DFT results

monoclinic hafnium dioxide (space group No. 14), substitutional Ti impurity at the Hf site (Ti_Hf), charge -1, spin 1/2, about C1 symmetry, nucleus: Hf with 7 O at 2.07 to 2.26 Å, 3.42 Å from the atom with the most spin
functional: PBEsol on HSE06 geometries
remark: hardly checked against measurements for such a metal; the isotropic part lacks core polarization
isotropic hyperfine coupling constant of ¹⁷⁷Hf: 7.84 MHz
¹⁷⁷Hf dipolar HFC A_dip (A∥ = A_iso + 2A_dip): -0.20 MHz